Q: What does mBEEF give for a Bi-on-W substitution (BiW) in WCrO4 in Cmmm, no. 65 (1 in 4) (remark: not the ground state)?
A: The DOS within ~0.4 eV of EF is 0.090 states/eV per atom, the spin polarisation near the Fermi level is 83.45 %, the M_tot per cell is 13 Bohr magnetons and the largest single-site spin moment (m_max) is 2.961 Bohr magnetons.

Task: estimate the r2SCAN+SOC result for a Se-on-As substitution (SeAs) (site 1 of 2) in ordered YAs0.75Sb0.25 in Cmmm, no. 65 (1 in 12).
Answer: DOS within ~0.4 eV of EF 0.122 states/eV per atom